We ran one-shot HSE06 on r2SCAN+rVV10 orbitals and geometries on a free-standing (011) film of 2 cation layers cut from polar orthorhombic (Pmn21) HfO2 (indexed on a 3.4 × 5.1 × 3.8 Å cell, bare, faces named by its polarization as cut) (remark: not checked against measurements; the film left that phase as it relaxed, and what it became depends on the search; the k-mesh can miss a band edge) and found that its IP of the P+ surface is 7.53 eV, its VBM depth below the vacuum level of the negative polar face is 7.53 eV, its E_vac − E_CBM at the positive polar face is 1.95 eV, its P− surface electron affinity is 1.95 eV and its theoretical VBM–CBM gap (counting any surface states) is 5.59 eV.

We ran r2SCAN+rVV10 on Ag adatom on freestanding 1H-MoS2 (monolayer, ε = 2% biaxial tension) with one S vacancy on each side, nearest to each other (at the transition state for passing through) and found that its absolute out-of-plane displacement from the sheet mid-plane is 0.00 Å, its q_Bader(Ag) is -0.28 e, its Hirshfeld magnetic moment of Ag is 0.09 μ_B, its total magnetization is 1 μ_B, its nearest-neighbour Ag–Mo distance is 2.54 Å and its distortion energy of the sheet is 3.46 eV.

When the reaction [SiO2(OH)2]²⁻ + C6H6O ⇌ [SiO2(C6H5O)(OH)]²⁻ + H2O in aqueous solution (ligand, in any protonation state: phenolate) is calculated with ωB97M-V/SMD//B3LYP-D4 with 12 explicit outer waters plus a DLPNO-CCSD(T) correction found without them (remark: not checked against measurements, and ωB97M-V/SMD's mean absolute error on binding constants is 1.8 log units), the decadic logarithm of Keq at 25 °C is -1.7.

We ran ωB97X-D3(BJ) on gaseous GeF (name: fluorogermylidyne radical) and found that its ZPE is 0.042 eV and its harm. freq. is 672 cm⁻¹.

We ran r2SCAN+rVV10 on initially bare Ag(111), after adsorbing 4.6 I per nm² (0.86 nm² cell) and found that its initial-state mean Bader charge of the surface silver atoms that go on to bond 1 added I is -0.02 e, its post-modification mean Bader charge of surface Ag bound to 1 added I is 0.09 e, its avg. Ag-Ag back bond length, surface before modification, intact bonds, surface Ag with 1 added I is 2.881 Å and its post-modification average Ag–Ag back-bond distance (unbroken bonds) at surface Ag sites with 1 added I is 2.876 Å.

We ran r2SCAN meta-GGA on the N-for-O substitution in amorphous Ga-Zn oxide with 1 Ga to every 5 Zn (at an O site originally bonded to Zn at 1.90 Å, Zn at 1.95 Å, Zn at 1.99 Å, Zn at 2.06 Å) (remark: a learned potential made the glass; not checked against measurements, and a related check on crystals missed; one site in one model) and found that its reaction energy Er for occupying the vacant O site from ½N2 (charge state going from 0 to -1, electron chemical potential at the CBM, negative if downhill) is -0.02 eV and its reaction energy Er for occupying the vacant O site from ½N2 (charge state going from +2 to -1, electron chemical potential at the CBM, negative if downhill) is -0.07 eV.

When a C atom (in C9H15Pt; bonded to H, 2 C and Pt, and to Ir of the surface) of the adsorbed product of the step Pt(MeCp)Me3 → C9H15Pt* + H* (Pt(MeCp)Me3 dissociates at a C-H bond of the ring's methyl) on Ir(111), with a quarter layer of O in fcc hollows (2×2) (coverage 0.98 per nm²) is calculated with RPBE ΔSCF on r2SCAN+rVV10 geometries (remark: not checked against measurements; the product may have lower forms), the core-level C 1s binding-energy shift (relative to C bonded to H, 2 C and Pt in gaseous Pt(MeCp)Me3, 1.43, 1.43 and 2.33 Å from its heavy neighbours, after adding the adsorbate-free surface's work function) is -0.08 eV.

When HfCl4 adsorbed on a full inhibitor layer of pyrrole (bound by pyrrole → C4H4N* + ½ H2; 4.0 per nm²) on bare Cu(111) (1.48 nm² cell) is calculated with transition-state theory on optB88-vdW//r2SCAN+rVV10 (remark: not checked against measurements; the inhibitors move aside, over an unknown barrier; with estimated vibrations), the Arrhenius parameter Ea of molecular desorption at 250 °C is 1.06 eV, the 150 °C rate constant for desorption as the intact molecule, as log10(k/s⁻¹) is 4.2, the 250 °C rate constant for desorption as the intact molecule, as log10(k/s⁻¹) is 6.6 and the 350 °C rate constant for desorption as the intact molecule, as log10(k/s⁻¹) is 8.3.

When the reaction Mn(PMe3)* + PMe3(g) → Mn(PMe3)2* at a top Mn atom (originally bonded to 5 Cl) on (10-14)-oriented MnCl2 surface (1.58 nm² cell) is calculated with rev-vdW-DF2//r2SCAN+rVV10 (remark: not checked against measurements; a state may be metastable), the reaction energy of the ligand uptake step is -0.62 eV.

When gaseous OsOF (name: fluorooxoosmium) is calculated with r2SCAN-D4//ωB97X-D3(BJ) (remark: not checked against measurements; a ground state's spin is unsure), the adiabatic ionization potential is 9.30 eV.

When gaseous SiMeI3 (name: triiodo(methyl)silane) is calculated with ωB97X-D3(BJ), the ZPE is 1.108 eV, the lowest harmonic vibrational frequency is 73 cm⁻¹ and the harmonic wavenumber of the highest-frequency mode is 3163 cm⁻¹.

When La on Y's site in cubic Y2O3 [Ia-3] (on the 8a site with 6 O neighbours at a mean 2.28 Å, with the pure elements as reservoirs) is calculated with HSE06 hybrid DFT (remark: a hybrid suits this metal reservoir poorly; not checked against measurements), the defect formation energy at mid-gap is 0.77 eV, the energetically most favorable charge state, Fermi level halfway between VBM and CBM is 0.00 e, the defect formation energy of the 0 charge state for EF at the valence band edge is 0.77 eV and the defect formation energy of the -1 charge state for EF at the valence band edge is 6.11 eV.